At the HSE06 on r2SCAN geometries level, an H atom (of a hydroxyl; nearest O at 0.979 and 1.95 Å; its O has Zn at 2.01 Å (which has 5 O), In at 2.14 Å (5 O)) at an O vacancy holding two H (charge +2; as one H on metal and a hydroxyl; the missing O was bonded to 2 In and 1 Ga; nearest metals Ga at 1.8 Å, In at 2.4 Å, Zn at 2.9 Å, In at 3.0 Å and In at 3.7 Å) in amorphous InGaZnO4 (cooled at 270 K/ps) (remark: such values missed their lab check, which had only other elements; a learned potential made the glass) shows a ²H quadrupole coupling constant C_Q of 0.253 MHz and a η_Q of 0.05. At the r2SCAN+rVV10 level, the reaction Si-H + H2S → Si-SH + H2 of one molecule with one Si-H bond in amorphous silicon nitride with 20 at.% incorporated H (SiN:H, simulated as Si₄₄N₆₂H₂₆) (one representative bond, length 1.48 Å, reacting Si center with 1 H and 3 N neighbors, departing H with 1 Si) (remark: barely checked against measurements; the glass is a bond-switching model; probably about 0.2 eV too low, to judge by coupled cluster on molecules) shows a relative TS energy ΔE_TS (w.r.t. the gas-phase reactant and guest-free glass) of 1.92 eV and a transition-state energy above the molecule's lowest state beside the bond of 1.31 eV. At the r2SCAN+rVV10 level, one H2 molecule in normal-density SiO₂ continuous random network generated by bond switching (saddle point at a single cell's diffusion bottleneck, in an Si8O8 ring, centered 2.12 Å from the closest atom of the guest-free glass, closest contact d(H–O) = 2.41 Å) (remark: the glass is a bond-switching model) shows a QTAIM charge of the molecule of 0.00 e, a separation of the bonded atoms in the molecule of 0.739 Å, a max. atomic displ. (host atoms) of 0.31 Å and an E_strain (glass) of 0.13 eV. According to HSE06 on r2SCAN+rVV10 geometries, the 8-formula-unit CaTiO₃ perovskite supercell with 2 La substituted for Ca and 2 Sc for Ti (single SQS, relaxed to zero stress) (remark: not checked against measurements; the perovskite cell's tilts and polarity may come from its cation order) has an energy with respect to 0.75 CaTiO₃ + 0.25 LaScO₃ in their perovskite phases of 61.7 meV per formula unit.